Compound, System, Method, Remark, Bader charge of the Ga atom [e], Combined Bader charge of the ligands [e], Outward atomic displacement of Ga [Å], no. of Ga-surface bonds left
fivefold site of GaF3(01-12), "top Ga atom (originally bonded to 5 F) carrying 3 OiPr (the surface has 3 F fewer), lateral cell area of 2.01 nm²", r2SCAN+rVV10, "a state is an ion pair, not a neutral adsorbed molecule; a state may be metastable", 2.02, -1.64, 2.41, 0